DFT results

hexagonal MoC (molybdenum monocarbide) (P$\bar{6}$m2), vacancy-assisted cadmium migration, on Mo's site, paired with a vacancy of Mo; r²SCAN (remark: not checked against measurements; activation energies built on it missed their lab check); migration barrier (within the (001) plane) 3.71 eV; upper bound on the migration barrier (in all three dimensions) 3.82 eV; top of the highest hop in which the guest moves (above the lowest guest-vacancy pair) 2.04 eV
diffusion of the pair of substitutional Si and a vacancy on Cu sites along the Σ5 (310)[001] symmetric tilt grain boundary in θ-CuAl2; PBEsol (remark: not checked against measurements; the defect's lowest form includes an antisite, and might come apart; a path might leave an antisite behind; a lower path may exist); migration barrier (along [001]) 1.16 eV; migration barrier (along [1-30]) 2.39 eV; migration barrier in the easiest direction minus the bulk's 0.13 eV; migration barrier in the easiest direction minus the bulk's, plus the segregation energy -0.24 eV
cubic RuSi (ruthenium monosilicide) (Pm$\bar{3}$m), interstitial rhodium diffusion; r²SCAN (remark: not checked against measurements); migration barrier (in all three dimensions) 0.57 eV; solution energy at the highest saddle (against bulk Rh) 7.57 eV
hexagonal Ti$_2$AlN (P6$_3$/mmc), interstitial osmium diffusion; optB86b-vdW on r²SCAN geometries (remark: not checked against measurements); migration barrier (within the (001) plane) 0.57 eV; solution energy at the highest saddle (against bulk Os) 2.50 eV
diffusion of the interstitial B along the (103)[010] symmetric tilt grain boundary in C11b WSi2; RPBE (remark: not checked against measurements); migration barrier (along [010]) 2.72 eV; migration barrier (along [-301]) 3.00 eV; migration barrier in the easiest direction minus the bulk's 1.33 eV; migration barrier in the easiest direction minus the bulk's, plus the segregation energy -0.29 eV
orthorhombic TiSi$_2$ (titanium disilicide) (Cmcm), interstitial indium diffusion, axes a < c < b; RPBE on r²SCAN geometries (remark: not checked against measurements; a lower, disordered structure isn't counted); migration barrier (within the (010) plane) 1.84 eV; migration barrier (in all three dimensions) 2.32 eV; solution energy at the highest saddle (against bulk In) 7.49 eV
cubic Nb (columbium) (Im$\bar{3}$m), vacancy-assisted sodium migration, on Nb's site, paired with a vacancy of Nb; optB86b-vdW on r²SCAN geometries (remark: not checked against measurements); migration barrier (in all three dimensions) 0.72 eV; top of the highest hop in which the guest moves (above the lowest guest-vacancy pair) 0.10 eV; solute-vacancy binding energy (positive if they attract) 0.55 eV
alpha-cobalt metal, V$_{\mathrm{Co}}$-mediated W$_{\mathrm{Co}}$ diffusion, path: the lowest for long-range travel; PBEsol; migration barrier 0.95 eV
tetragonal Ru$_2$Al$_3$ (I4/mmm), vacancy-assisted indium migration, on Al's site, paired with a vacancy of Al; r²SCAN (remark: not checked against measurements; an upper bound; activation energies built on it missed their lab check); migration barrier (within the (001) plane) 1.47 eV; upper bound on the migration barrier (in all three dimensions) 3.91 eV; top of the highest hop in which the guest moves (above the lowest guest-vacancy pair) 0.66 eV
hexagonal Ti$_2$AlC (P6$_3$/mmc), interstitial iron diffusion; PBEsol on r²SCAN geometries (remark: not checked against measurements); migration barrier (within the (001) plane) 0.39 eV; upper bound on the migration barrier (in all three dimensions) 4.58 eV; solution energy at the highest saddle (against bulk Fe) 1.67 eV
cubic RuAl (ruthenium monoaluminide) (Pm$\bar{3}$m), vacancy-assisted molybdenum migration, starting from Mo on Ru's site and a vacancy of Ru, whose lowest pair has Mo moved to Al's site; r²SCAN (remark: not checked against measurements; an upper bound; activation energies built on it missed their lab check); migration barrier (in all three dimensions) 2.65 eV; top of the highest hop in which the guest moves (above the lowest guest-vacancy pair) 2.00 eV
cubic IrAl (Pm$\bar{3}$m), vacancy-assisted gold migration, on Ir's site, paired with a vacancy of Ir; RPBE on r²SCAN geometries (remark: not checked against measurements; an upper bound; activation energies built on it missed their lab check); migration barrier (in all three dimensions) 4.11 eV; top of the highest hop in which the guest moves (above the lowest guest-vacancy pair) 2.15 eV
diffusion of the interstitial N along the coincidence interface of Al-terminated θ-CuAl2(001) with N-terminated WC-type TaN(0001), matched at 3:15 surface cells, rotated by 15°, TaN strained by 0.1% and -3.7%; r²SCAN (remark: this method missed its lab check; an idealized interface; some host atoms leave their sites in the lowest form); migration barrier (along [010]) 1.78 eV; migration barrier (along [-100]) 1.78 eV; migration barrier in the easiest direction minus the bulk's 0.01 eV; migration barrier in the easiest direction minus the bulk's, plus the segregation energy -0.20 eV
rutile GeO2 (P42/mnm), Sn migration by the vacancy mechanism, path: the lowest for long-range travel along one line, on Ge's site, paired with a vacancy of Ge, charge -4; r²SCAN (remark: not checked against measurements); migration barrier 2.98 eV
cubic HfC (hafnium(IV) carbide) (Fm$\bar{3}$m), vacancy-assisted gallium migration, on Hf's site, paired with a vacancy of Hf; r²SCAN (remark: not checked against measurements; a lower resting form isn't counted; a lower path may be missing; activation energies built on it missed their lab check); migration barrier (in all three dimensions) 4.66 eV; top of the highest hop in which the guest moves (above the lowest guest-vacancy pair) 2.27 eV
hexagonal VN (vanadium(III) nitride) (P$\bar{6}$m2), vacancy-assisted aluminum migration, starting from Al on N's site and a vacancy of N, whose lowest pair has Al moved to V's site; RPBE on r²SCAN geometries (remark: not checked against measurements; a structure wasn't relaxed in its final electronic state; an upper bound; activation energies built on it missed their lab check); migration barrier (within the (001) plane) 2.75 eV; upper bound on the migration barrier (in all three dimensions) 2.99 eV; top of the highest hop in which the guest moves (above the lowest guest-vacancy pair) 1.77 eV